Calculated properties

## 3-atom Ru cluster on bare C54-TiSi2(001), lowest form found, including any reaction with the surface
r2SCAN+rVV10 results
remark: this method missed its lab check; may include a change of the surface itself; it reacts with the surface, and a lower structure may well be missing; the thin slab distorts; the surface is metastable, as it has a lower form
binding energy per atom against isolated adatoms (positive if bound): -0.56 eV
energy per atom relative to the bulk metal: -0.23 eV
binding energy per atom against free atoms (positive if bound): 6.90 eV

## acid dissociation [MoO2(C6H6O7)(OH)]⁻ ⇌ [MoO2(C6H5O7)(OH)]²⁻ + H⁺ in aqueous solution, ligand, in any protonation state: citrate
r2SCAN-D4/SMD//B3LYP-D4 with no outer waters and a literature proton hydration energy results
remark: the same calculation in ωB97M-V/SMD missed its lab check; the method's mean absolute error on like measurements is 4.0 log units
pKa at 25 °C: 2.4

## clean Ru(0001), reaction Ru(chd)(CO)3 → Ru(chd)(CO)2* + CO* (Ru(chd)(CO)3 = tricarbonyl(1,3-cyclohexadiene)ruthenium) at a full inhibitor layer of acetic acid (bound by AcOH → C2H3O2* + ½ H2; 7.6 per nm²), less one molecule per cell,, 1.57 nm² cell
r2SCAN+rVV10 results
remark: not checked against measurements; from a constrained structure, not a true saddle; the inhibitors move aside, over an unknown barrier
transition-state energy (relative to the separated reactants): 2.27 eV
activation barrier (from the adsorbed state): 2.80 eV
shift of the transition-state energy by the inhibitor (inhibited less uninhibited surface, each at its best site): 6.33 eV

## pristine AlN (10-10) facet, C atom (bonded to H and 2 C; one of 5 alike) of intact adsorbed MgCp2, coverage 1.08 per nm²
r2SCAN+rVV10 results
remark: partly dissociated, with a bond stretched by over 18%
bond length C-H: 1.07 Å
bond length C-C: 1.41 Å
height above the adsorbate-free surface's top heavy atom: 2.2 Å

## Hf(NH2)Cl3* dissociation to Hf(NH2)Cl2* + Cl* on the HfN(100) surface exposing both Hf and N
harmonic transition-state theory on rev-vdW-DF2 results
remark: this method missed its lab check on barriers; the program warned about an electronic state
log10 of the forward rate constant in s⁻¹ (200 °C): 0.7
log10 of the forward rate constant in s⁻¹ (300 °C): 2.9
log10 of the forward rate constant in s⁻¹ (400 °C): 4.4
log10 of the backward rate constant in s⁻¹ (300 °C, per site at unit coverages): 9.3

## PF2 adsorbed on Si-terminated IrSi(011) (axes b < a < c)
r2SCAN+rVV10//rev-vdW-DF2 results
remark: the same calculation in rev-vdW-DF2 missed its lab check
formation energy (against HF(g), PH3(g) and H2(g)): -2.52 eV

## amorphous In-Ga oxide (In:Ga = 1:1), Ga atom (bonded to 5 O at 1.87 to 2.00 Å), defect-free, quenched sample 2
LAK on r2SCAN geometries results
remark: such values missed their lab check; a learned potential made the glass
quadrupole coupling C_Q of ⁷¹Ga: 30.3 MHz

## second intermediate in the aqueous oxidation of the In-N bond of In(OH)2(H2O)-NH2 (a cluster model of InN) by Br2, 3 further explicit waters, etchant at 1 mol/L, multistep oxidation; at this point: with the bond whole and no new group other than water on the metal after the oxidant has split
B3LYP-D4/C-PCM results
In-N distance (bond to the leaving group): 2.342 Å

## Si interstitial inside the layer of free-standing monolayer 2H-MoSe2
HSE results
remark: the same atoms are lower as another defect; such values missed their lab check
transition level above valence band (+1/0): -0.12 eV
transition level below conduction band (+1/0): 2.09 eV
transition level relative to the vacuum level (+1/0): -5.84 eV

## F_O in amorphous In-Ga-Zn-O (In:Ga:Zn = 2:1:1), at an O site originally bonded to Ga at 1.79 Å, Zn at 1.93 Å, In at 2.08 Å, Fermi level at the conduction band minimum, against ½F2 and ½O2
HISS results
remark: a learned potential made the glass; not checked against measurements; one site in one model
formation energy (charge +1): -0.63 eV
formation energy (charge -1): 1.56 eV

## LiHg3 (P6_3/mmc), r2SCAN structure
r2SCAN + Boltzmann transport with a constant relaxation time results
remark: this method missed its lab check on Hall coefficients for a constant mean free path
ordinary weak-field Hall coefficient at 295 K (negative if electron-like) (field along a): -1.37 ×10⁻¹⁰ m³/C
ordinary weak-field Hall coefficient at 295 K (negative if electron-like) (field along c): -2.05 ×10⁻¹⁰ m³/C
ordinary weak-field Hall coefficient at 295 K (negative if electron-like) (averaged over directions): -1.60 ×10⁻¹⁰ m³/C

## beryllium- and tin-codoped wurtzite GaN, with 16.7% and 16.7% of cation sites occupied, respectively, stress-free, one quasi-random Ga32Be8Sn8N48 cell, lowest unconstrained path found for polarization reversal in 48 formula units
GGA-PBEsol results
remark: not checked against measurements
switching barrier: 95.5 meV per formula unit